Calculated properties

gaseous Ga(OMe) (name: methoxogallium) was studied in binary-encounter-Bethe (BEB) theory on G0W0 levels//ωB97X-D3(BJ) (remark: not checked against measurements), where its total electron-impact ionization cross section at 10 eV equals 0.0780 Å², its total electron-impact ionization cross section at 12 eV equals 0.614 Å², its total electron-impact ionization cross section at 15 eV equals 1.51 Å², its total electron-impact ionization cross section at 20 eV equals 3.26 Å², its total electron-impact ionization cross section at 30 eV equals 5.64 Å² and its total electron-impact ionization cross section at 50 eV equals 7.75 Å².
the product complex for the gas-phase ligand-exchange reaction Pt(CH2CHCH2)2 + Si2H6 → PtH(CH2CHCH2) + CH2CHCH2SiH2SiH3 (singlet) was studied in ωB97M-V//ωB97X-D3(BJ) (remark: not checked against measurements), where its enthalpy at 298 K relative to the separated reactants equals -102.7 kJ/mol.
A C atom (in C5H2F6O2; bonded to H and 2 C) of reacted hexafluoroacetylacetone (enol) (inserted into a surface Si-Si bond) on Si(100)-(2×1) with every dimer capped by one NH2 and one H, the NH2 groups aligned on one side of the row (coverage 0.85 per nm²) was studied in PBEsol ΔSCF on r2SCAN+rVV10 geometries (remark: not checked against measurements; other products may be lower), where its core-level C 1s binding-energy shift (relative to C bonded to H and 2 C in gaseous Hhfac) equals -2.68 eV.
Within LAK on r2SCAN geometries, a Ga atom (bonded to 5 O; 2.65 Å from the defect) at interstitial H (charge +1; as a hydroxyl; nearest metals Ga at 2.4 Å, Ga at 2.7 Å, Ga at 3.1 Å, Ga at 3.3 Å and Ga at 3.3 Å) in Ga2O3 with an amorphous structure (remark: such values missed their lab check; a learned potential made the glass) is found to have a quadrupole coupling C_Q of ⁷¹Ga of -20.4 MHz.